Calculated properties

r2SCAN with HSE06 band edges run on ferroelectric TaLiO3, Ta-site Ga, μi = μi(pure element) for every species (remark: not checked against measurements) finished: E_form (EF at midgap) = 5.82 eV, lowest-formation-energy charge state at midgap = -2 e
rev-vdW-DF2 with HSE06 band edges run on baddeleyite (ZrO2), Zr-site Zn, μi = μi(pure element) for every species (remark: not checked against measurements) finished: E_form (EF at midgap) = 7.41 eV, lowest-formation-energy charge state at midgap = -2 e
r2SCAN with HSE06 band edges run on c-Si, Na on a lattice site, μi = μi(pure element) for every species (remark: not checked against measurements) finished: E_form (EF at midgap) = 3.94 eV, lowest-formation-energy charge state at midgap = 0.00 e
r2SCAN with HSE06 band edges run on hexagonal La2O3 (P-3m1), P on La's site, with the pure elements as reservoirs (remark: not checked against measurements) finished: E_form (EF at midgap) = 3.12 eV, lowest-formation-energy charge state at midgap = 2 e
rev-vdW-DF2 with HSE06 band edges run on zincblende InP, K interstitial, μi = μi(pure element) for every species (remark: a lower state may be missing; not checked against measurements) finished: E_form (EF at midgap) = 1.43 eV, lowest-formation-energy charge state at midgap = 1 e
hybrid DFT (HSE06) run on CuAu-ordered Ga0.5Al0.5As (P-4m2), Al-site Hf, atomically ordered alloy, each species in equilibrium with its pure elemental phase (remark: a hybrid suits this metal reservoir poorly; not checked against measurements) finished: E_form (EF at midgap) = 1.02 eV, lowest-formation-energy charge state at midgap = 1 e, E_form at the VBM (q = +1) = 0.10 eV, E_form at the VBM (q = 0) = 1.55 eV
rev-vdW-DF2 with HSE06 band edges run on Cu2O (Pn-3m), Mo on Cu's site, with the pure elements as reservoirs (remark: not checked against measurements) finished: E_form (EF at midgap) = 1.70 eV, lowest-formation-energy charge state at midgap = 0.00 e
r2SCAN+rVV10 with HSE06 band edges run on rhombohedral MoS2, Mo-site Si, μi = μi(pure element) for every species (remark: not checked against measurements) finished: E_form (EF at midgap) = 4.00 eV, lowest-formation-energy charge state at midgap = -1 e
hybrid DFT (HSE06) run on wurtzite InN (P63mc), In-site Mo, μi = μi(pure element) for every species (remark: an unsure finite-size correction; a hybrid suits this metal reservoir poorly; not checked against measurements) finished: E_form (EF at midgap) = -2.84 eV, lowest-formation-energy charge state at midgap = 3 e, E_form at the VBM (q = +3) = -3.86 eV
rev-vdW-DF2 with HSE06 band edges run on ferroelectric NbLiO3 (R3c), Zn interstitial, μi = μi(pure element) for every species (remark: a lower state may be missing; the guest may have taken a host atom's site; not checked against measurements) finished: E_form (EF at midgap) = -1.15 eV, lowest-formation-energy charge state at midgap = 2 e
hybrid DFT (HSE06) run on HfO2 (P42/nmc), C interstitial, μi = μi(pure element) for every species (remark: a lower state may be missing; not checked against measurements) finished: E_form (EF at midgap) = 3.73 eV, lowest-formation-energy charge state at midgap = 4 e, E_form at the VBM (q = +4) = -8.90 eV, E_form at the VBM (q = +2) = -1.63 eV, E_form at the VBM (q = 0) = 6.52 eV
r2SCAN with HSE06 band edges run on zincblende GaP (F-43m), Ga-site Mo, μi = μi(pure element) for every species (remark: not checked against measurements) finished: E_form (EF at midgap) = 2.32 eV, lowest-formation-energy charge state at midgap = 0.00 e